Simulation summary

## ZrO₂ in P4₂/nmc, tetragonal
GW (G0W0@LDA) results
computed bandgap: 5.76 eV
experimental value: band gap = 5.8 eV (tetragonal)

## Bi₄AsO₄I in C2/m, monoclinic, -0.75% [001] uniaxial strain
r²SCANh results
computed lowest direct band-gap energy E_dir: 1.083 eV